DFT-PBEsol predicts that LaCrF6 in No. 148 (remark: the magnetic order is undecided) has a magnetic moment of 0.00 μB per atom.
hybrid DFT (HSE06) predicts that BaAg3CuS3 in No. 63 has a computed direct band gap of 2.19 eV.
DFT (r2SCAN) gives post-perovskite calcium tin oxide a mass density of 5.64 g/cm3 and an E_coh of 5.24 eV/atom. Measurements on CaSnO3 (perovskite type, Pnma) find a density of 5.572 g/cm³ (X-ray cell volume).
DFT (r2SCAN) gives CdI2-type magnesium iodide an electron DOS mass of 1.91 mₑ, a minimum directional electron effective mass of 0.40 mₑ, a m*_e along the heaviest axis of 1.26 mₑ, an energy of the next band above the CBM at the same k-point, relative to the CBM of 1.63 eV, a m*_DOS of holes (r2SCAN) of 1.81 mₑ and a hole effective mass in the lightest direction of 0.53 mₑ.
DFT (r2SCAN) gives RbLiF2 in I-42d (remark: without LO-TO splitting) a highest optical phonon frequency at Γ of 496 1/cm.
hybrid DFT (HSE06) gives LiHf2N3 in No. 63 a volume per atom of 13.5 Å^3/atom.
r2SCAN+rVV10 predicts that GaSiAsS in No. 187 has a conduction-band effective mass of 0.45 mₑ.
r2SCAN, for the best-conducting or the mean polarisation predicts that NaLi5Sn2 in No. 166 has a lowest plasmon energy (best-conducting or mean polarization) of 2.04 eV.